First-principles data

An O atom (bonded to 3 Ga; 3.85 Å from the defect) at interstitial H (charge -1; as H on metal; nearest metals Ga at 1.7 Å, Ga at 2.2 Å, In at 2.3 Å, In at 2.9 Å and Ga at 3.1 Å) in amorphous In-Ga oxide (In:Ga = 1:1) was studied in DFT-r2SCAN (remark: such values missed their lab check; a learned potential made the glass; usually not the lowest form at this charge; includes a lasting rearrangement of the glass), where its NQCC C_Q for ¹⁷O equals 4.98 MHz and its quadrupolar asymmetry equals 0.48. Within r²SCAN+rVV10, a freestanding anatase-phase (I41/amd) TiO2 nanosheet with (001) faces and 6 cation layers (2×2 slab, coverage of 3 NH3 per 57 Å² on each face) (remark: not checked against measurements; sensitive to the arrangement of H) is found to have an average bond length in cation layer 1 from the surface with the higher vacuum level of 1.908 Å, an average bond length in cation layer 2 from the surface with the higher vacuum level of 1.945 Å, an average bond length in cation layer 3 from the surface with the higher vacuum level of 1.945 Å, an average bond length in cation layer 4 from the surface with the higher vacuum level of 1.945 Å, an average bond length in cation layer 5 from the surface with the higher vacuum level of 1.944 Å and an average bond length in cation layer 6 from the surface with the higher vacuum level of 1.918 Å. Within RPBE, vanadium at a substitutional site in Mo (remark: the same calculation in PBEsol missed its lab check) is found to have a defect relaxation volume of -2.3 Å³, a strain derivative of the formation energy under tensile biaxial strain in the (110) plane of 40 meV/% and a formation energy change per unit tensile strain under [100] uniaxial stress of 18 meV/%. Within PBEsol (partly with r²SCAN force constants) + T-matrix and Boltzmann transport, Pt on the Al site in Al1 N1 (off-site Pt, q = -3, direction-averaged, carrier scattering not included) (remark: the same calculation in r2SCAN missed its lab check on dopants that give free carriers; the defect's scattering is probably a little low) is found to have a defect concentration for a 10% reduction in lattice thermal conductivity at room temperature of 1e+18 cm^-3 and a defect concentration for a 50% reduction in lattice thermal conductivity at room temperature of 2e+19 cm^-3. gaseous CBr2I2 (name: dibromodiiodomethane) was studied in ωB97X-D3(BJ), where its energy of zero-point vibrations equals 0.190 eV, its lowest normal-mode frequency (harmonic) equals 102 1/cm and its highest harmonic vibrational frequency equals 721 1/cm. B5 Ca2 Os3 in C2 (r²SCAN geometry, b < c < a setting) was studied in DFT-PBEsol, where its resistivity times electron mean free path (same λ for all states, from the directional mean of the conductivity) equals 25.6 ×10⁻¹⁶ Ω m². Within r²SCAN on r²SCAN+rVV10 geometries, the reaction Si-O + HF → Si-F + H-O of one molecule with one Si-O bond in P2O5-SiO2 glass with an atomic ratio Si:P of 8:1 (model composition Si32P4O74) (for one representative 1.61 Å Si–O bond, attacked Si coordinated by 4 O, leaving O by 2 Si, Si–O–Si angle 162°) (remark: not checked against measurements; the glass is a bond-switching model) is found to have a reactant complex energy with respect to the isolated molecule and the empty glass of -0.60 eV. Within harmonic transition-state theory on RPBE//rev-vdW-DF2, the loss of one H atom from adsorbed SiHF3 to the Rh(111) surface, leaving SiF3* and H* (remark: it probably has a faster way to split; no saddle was found on the path) is found to have a lg(k_rev/s⁻¹) at 300 °C, site-normalised, unit coverages of 4.4 and a log10 γ at 300 °C, γ = reaction probability per gas-surface collision of -3.5. A complex of O on the N site and O on the N site in β-Si3N4 in P63/m (charge 0, C1 symmetry, atom: the defect's O with the shorter distance to its nearest Si, with 2 Si as neighbours) was studied in DFT-r2SCAN (remark: the structure may be metastable in r2SCAN), where its angle between two O–Si bonds at the central oxygen atom equals 148 °. the displacement of H2O from [Ru(H2O)6]³⁺ by C3H3NS to form [Ru(C3H3NS)(H2O)5]³⁺ in aqueous solution (ligand, in any protonation state: thiazole) was studied in r²SCAN-D4/SMD//B3LYP-D4 with 12 explicit outer waters (remark: the same calculation in ωB97M-V/SMD missed its lab check; the method's mean absolute error on like measurements is 1.9 log units), where its lg K for complex formation at 25 °C equals 7.3. The H–H interstitial–interstitial complex in Ru in P63/mmc (96-site supercell, H–H distance 4.70 Å, no shared host neighbors, each H coordinated by 6 Ru) was studied in RPBE on rescaled r²SCAN geometries (remark: not checked against measurements), where its binding energy of the complex (positive if association is favoured) equals -0.004 eV. Within DFT-r2SCAN, an O atom (bonded to 3 In; 3.29 Å from the defect) at interstitial H (charge -1; as H on metal; nearest metals Ga at 1.5 Å, Ga at 2.6 Å, Ga at 2.9 Å, In at 2.9 Å and In at 3.3 Å) in amorphous ternary oxide containing indium and gallium in a mole ratio of 2 to 1 (remark: not checked against measurements; a learned potential made the glass; usually not the lowest form at this charge; includes a lasting rearrangement of the glass; without the cell's charged background, about 0.2 eV higher per unit of positive charge; with the core hole its sign may differ) is found to have an O 1s XPS binding energy shift (initial-state approximation) referenced to the mean of all O sites in the defect-free film of -0.76 eV and a change in the atom's initial-state O 1s binding energy on introducing the defect of -0.17 eV. Within r²SCAN+rVV10//PBE0-D3(BJ), the gas-phase reaction SiF(CH3)3 → Si(CH2)(CH3)2 + HF (remark: the same calculation in ωB97M-V missed its lab check on main-group barriers; the saddle lies below the separated products) is found to have a transition-state enthalpy relative to reactants at 298 K, one step of 334.9 kJ mol⁻¹. Within DD-PBE0 on HSE06 geometries, Se at a substitutional site in Si (charge +1, spin 1/2, about Td symmetry, nucleus: Se with 4 Si at 2.51 to 2.54 Å, part of the defect, 2.51 Å from the atom with the most spin) (remark: the isotropic part lacks core polarization) is found to have a Fermi contact hyperfine parameter a of ⁷⁷Se of 1653 MHz and an anisotropic ⁷⁷Se hyperfine coupling constant b (A∥ = a + 2b) of 0.00 MHz. A Zn atom (neighbours O at 1.86, 1.88 and 2.05 Å; nearest metal Zn at 2.95 Å; 2.16 Å from the defect) at an O vacancy (charge +1; the missing O was bonded to 1 Ga and 2 Zn; nearest metals Ga at 1.8 Å, Zn at 2.0 Å, Zn at 2.2 Å, In at 2.9 Å and Ga at 3.4 Å) in amorphous In-Ga-Zn oxide (In:Ga:Zn = 5:1:3) was studied in LAK on r²SCAN geometries (remark: not checked against measurements; a learned potential made the glass; the isotropic part lacks core polarization; this form is never the stable one in HSE06), where its a_iso(⁶⁷Zn) equals 5.6 MHz, its ⁶⁷Zn HFC tensor principal value of least magnitude equals 0.8 MHz, its ⁶⁷Zn hyperfine coupling A_yy (intermediate-magnitude principal value) equals 4.8 MHz and its largest-magnitude ⁶⁷Zn A-tensor principal component equals 11.2 MHz. Within optB88-vdW//rev-vdW-DF2, SiOH/RuSi(110) (CsCl-type, Ru/Si-terminated) (remark: the same calculation in rev-vdW-DF2 missed its lab check) is found to have a ΔE_f (vs. H2O(g), SiH4(g), H2(g)) of -1.45 eV. the gas-phase reaction ZnCl(NHiPr) → ZnHCl + HN=CMe2 was studied in ωB97M(2)//PBE0-D3(BJ) (remark: not checked against measurements), where its reaction enthalpy ΔH_r at T = 298 K equals 87.0 kJ mol⁻¹. A neutral C atom on N's site in hydrogen-covered GaN(000-1) (75% H coverage of the top-layer atoms, lateral cell area 1.05 nm²) was studied in r²SCAN+rVV10 (remark: the polar slab has an unscreened field), where its mean length of the C atom's bonds to the host (in the top atomic layer (a covered site)) equals 1.93 Å, its mean length of the C atom's bonds to the host (in the top atomic layer (a threefold site)) equals 1.91 Å, its mean distance from C in the third atomic layer to its bonded host neighbours equals 1.96 Å and its mean length of the C atom's bonds to the host (in the fifth atomic layer) equals 1.97 Å. anatase TiO2 with 2 Gd for Ti and 1 O vacancy in 16 formula units (lowest arrangement found, stress-free, space group P1, the ideal anatase cell's axes a ≤ b, single domain at 0 K and fixed strain) was studied in DFT (LDA) (remark: the same calculation in r2SCAN+rVV10 missed its lab check; the anatase cell is probably only metastable; the cell is polar, so this may be a frozen ferroelectric's response), where its static relative permittivity ε_r (lowest principal value) equals 20.6, its middle principal value of the diagonalised static permittivity tensor equals 37.7 and its largest principal zero-frequency dielectric constant equals 64.7. Within r²SCAN+rVV10 on rescaled rev-vdW-DF2 geometries, one S atom filling a single Si vacancy 3.0 Å beneath the Co/Si-terminated (100) facet of CoSi (remark: the same calculation in rev-vdW-DF2 missed its lab check on pure metals; the slab may have a lower magnetic state; the clean slab may be magnetic) is found to have a S_Si defect formation energy with chemical potentials from gas-phase H2S minus H2 for S and the elemental solid for Si of 2.03 eV. Within r²SCAN with spin–orbit coupling + Boltzmann transport with a constant relaxation time, Pt1 Sb1 Se1 in P213 (r2SCAN-relaxed structure) (remark: the same calculation in r2SCAN missed its lab check on Hall coefficients for a constant mean free path; the mean Hall coefficient's sign depends on the scattering that is assumed) is found to have an ordinary Hall coefficient for ω_cτ ≪ 1 at 295 K (R_H < 0 for electrons) of -6.43 ×10⁻¹⁰ m³/C. the gas-phase reaction Ni(guan)2 → Ni(guan) + guan (guan: N,N'-diisopropyl-2-dimethylamidoguanidinato) was studied in a collision-limit estimate on ωB97M(2)//PBE0-D3(BJ) (remark: not checked against measurements; a ground state's spin is unsure), where its log10 of an upper bound on the high-pressure rate constant in s⁻¹ at 200 °C equals -19.8, its log10 of an upper bound on the high-pressure rate constant in s⁻¹ at 300 °C equals -12.4 and its log10 of an upper bound on the high-pressure rate constant in s⁻¹ at 400 °C equals -7.3. Within ωB97X-D3(BJ), gaseous SeH(NEtMe)⁻ (doublet, in loosely held pieces, anion of: (ethylmethylamido)hydridoselenium) is found to have a Se-H distance (min.) of 1.472 Å and a selenium–nitrogen distance of 4.337 Å. Within PW6B95-D3(BJ)//ωB97X-D3(BJ), the gas-phase reaction Mo(MeCp)(CO)(NO) + Si(OH)2(OSiH3)2 → MoH(OSi(OH)(OSiH3)2)(MeCp)(CO)(NO) (second reactant: a molecular model of a geminal silanol; surface modeled: silica) (remark: not checked against measurements) is found to have an enthalpy change of the reaction at 298 K of -125.3 kJ mol⁻¹.